First-principles data

aqueous [Ce(C6H8N3O2)(H2O)7]²⁺, tricapped trigonal prismatic, doublet, ligand bound by 1 amine N and 1 carboxyl O, protonated at ring N; ligand, in any protonation state: L-histidinate | B3LYP-D4/C-PCM with no outer waters | bond length from Ce to the ligand's carboxyl O: 2.461 Å | bond length from Ce to the ligand's amine N: 2.655 Å | shortest bond length from Ce to water: 2.558 Å | longest bond length from Ce to water: 2.666 Å